First-principles data

Calculations on Pb$_{\mathrm{Ga}}$ in indium gallium zinc oxide (ZnInGaO$_4$) in R3m (ordered host, defect charge +1, defect density 1E20/cm³, carrier scattering of phonons omitted, direction-averaged) with PBEsol (partly with r²SCAN force constants) + T-matrix and Boltzmann transport (remark: the same calculation in r2SCAN missed its lab check on dopants that give free carriers; the defect's scattering is probably a little low; the real, disordered material conducts heat much less well) yield a κ$_{ph}$ at room temperature for a 20 nm phonon-boundary scattering length of 4.58 W m⁻¹ K⁻¹, a κ$_{ph}$ at room temperature for a 100 nm phonon-boundary scattering length of 7.39 W m⁻¹ K⁻¹ and a κ$_{ph}$ at room temperature for a 1000 nm phonon-boundary scattering length of 11.9 W m⁻¹ K⁻¹.
With HSE06 (partly with r²SCAN force constants) + T-matrix and Boltzmann transport, we obtain for Co$_{\mathrm{C}}$ in zinc-blende silicon carbide (defect charge +2, 1 unpaired spin, Co shifted off its lattice site, akin to an interstitial-vacancy complex, no phonon scattering by electrons or holes) (remark: the same calculation in r2SCAN missed its lab check on dopants that give free carriers; the defect's scattering is probably a little low; leaves out scattering by the defect's spin or reorientation; may not be converged in the phonon mesh; from a small supercell, whose images affect the defect strongly; rough, as a distortion around the defect is nearly unstable) a lattice thermal conductivity κ$_L$ (300 K, 1e17 defects/cm³) of 536 W m⁻¹ K⁻¹, a lattice thermal conductivity κ$_L$ (300 K, 1e18 defects/cm³) of 502 W m⁻¹ K⁻¹, a phononic thermal conductivity at room temperature with 1 × 10¹⁹ defects per cubic centimetre of 354 W m⁻¹ K⁻¹ and a k$_{ph}$ (300 K, defect conc. 1e20 cm⁻³) of 143 W m⁻¹ K⁻¹.
Calculations on Na$_{\mathrm{i}}$ in β-silicon nitride (charge state +1, free-carrier scattering neglected, defect concentration 1 × 10²⁰ cm⁻³, directionally averaged) with r²SCAN + T-matrix and Boltzmann transport (remark: this method missed its lab check on dopants that give free carriers; the defect's scattering is probably a little low; this method makes the pure crystal's conductivity far too high; rough, as an atom is too loosely held to be harmonic) yield a lattice thermal conductivity at room temperature with defect scattering from force-constant changes only (defect mass neglected) of 146 W m⁻¹ K⁻¹.
Calculations on Ti$_{\mathrm{i}}$ in cubic boron arsenide in F$\bar{4}$3m (defect charge +1, spin moment 3 μ$_B$, concentration 1·10²⁰ cm⁻³, neglecting scattering by free electrons and holes) with HSE06 (partly with r²SCAN force constants) + T-matrix and Boltzmann transport (remark: the same calculation in r2SCAN missed its lab check on dopants that give free carriers; leaves out scattering by the defect's spin or reorientation) yield a κ$_{ph}$ at room temperature for a 20 nm phonon-boundary scattering length of 15.8 W m⁻¹ K⁻¹, a κ$_{ph}$ at room temperature for a 100 nm phonon-boundary scattering length of 35.7 W m⁻¹ K⁻¹ and a κ$_{ph}$ at room temperature for a 1000 nm phonon-boundary scattering length of 70.4 W m⁻¹ K⁻¹.